[r2SCAN] Cs2SeI4 in I4/mmm: static dielectric constant ε_0 = 6.8
[optB88-vdW] TiPt2Al in Fm-3m: heat of formation = -0.94 eV atom⁻¹
[optB88-vdW] WMo3Se4Te4 in P3m1: cell volume per atom = 24.4 Å^3/atom
[r2SCAN] Zn2Al in Cmmm, on the lattice of Ag2Al: density of states within about 0.2 eV of the Fermi energy = 0.316 states/eV per atom